DFT results

* ZrHf2Nb2N5 (Imm2): r2SCAN+SOC calculated band gap 0.00 eV
* FeSeS (Pmn2_1, No. 31), biaxial ε_∥ = +1.2%, (100) plane: PBEsol softest optical mode frequency at q = 0 (negative if unstable) 161.4 cm⁻¹
* Au2CuInSb (P3m1, No. 156): PBE formation energy per atom -0.03 eV per atom
* GaAl5As6 (Pmm2): HSE06@PBE calculated minimum direct band gap 2.139 eV